formula  symmetry  functional  theoretical band gap [eV]
ordered FrRb₃Te₀.₅Se₁.₅  Fmm2  HSE06  2.33